Simulation summary

| Crystal | Space group | Functional | Static k value |
|---|---|---|---|
| MgGaC2N4F | P-1, triclinic | r²SCANh | 9 |
| HfW2O8 | P213 | r²SCANh | 10 |
| Be2Li3NaF8 | Ima2, orthorhombic | r2SCAN | 13 |
| Zn3HgSi4As8 | P-4, tetragonal | r²SCANh | 13 |
| Ba(N3)F | P63/mmc | HSE06 | 9 |
| NbTiBaTlO6 | R3m, rhombohedral | r2SCAN | 36 |